When Ni₃In₅Al (P3m1, #156) is calculated with MACE-MPA-0 (machine-learned potential), the polycrystalline shear modulus in the Voigt-Reuss-Hill approximation is 33.41 GPa, the E_Hill is 87.06 GPa, the C11 is 117.4 GPa, the C12 is 51.51 GPa, the C13 is 52.06 GPa and the C33 is 116.7 GPa. When TiTaRu₂ (P4/mmm, #123) is calculated with PBE, the density of states within about 0.2 eV of the Fermi energy is 0.773 states/eV per atom and the average Fermi velocity is 3.170 10⁵ m/s. We ran rSCAN on SnC₅ (P3m1, #156) and found that its density of states within about 0.2 eV of the Fermi energy is 0.143 states/eV per atom. We ran LDA on Sr₂TiMoO₆ (I4/m, #87) and found that its magnetization M is 0.00 μ_B/atom. We ran PBE on Sc3V3Bi2 (Amm2) (at 2 GPa) (remark: doubtful) and found that its unit-cell edge length a is 4.852 Å, its unit-cell parameter b is 6.145 Å, its c lattice constant is 10.47 Å, its volumetric mass density is 7.508 g/cm^3, its mean nearest-neighbour distance is 2.754 Å and its shortest bond length from Sc to its first coordination sphere is 2.914 Å. We ran PBE+U on Na4CoO3 (Cc) and found that its heat of formation is -1.49 eV atom⁻¹. We ran SevenNet-0 (machine-learned potential) on Sn3Se2Te (P-3m1) (+0.75% biaxial strain in the (0001) plane) and found that its volume is 29.5 Å3/atom. When Ca₂PbZrO₆ (Fm3̄m, #225) is calculated with LAK, the average electron effective mass is 0.39 m0. We ran PBE on In₅Al₂PAs₆ (Imm2, #44) and found that its average electron effective mass is 0.03 m0. We ran r2SCAN+D4 on In₂AlP₂As (P3m1, #156) and found that its average electron effective mass is 0.10 m0. When CsPbI₂Br perovskite (P4/mmm, #123) is calculated with GW (G₀W₀@PBE), the calculated bandgap is 2.01 eV. We ran PBEsol on Al₂GeSiO₇ (Cm, #8) and found that its volume is 10.5 Å3/atom.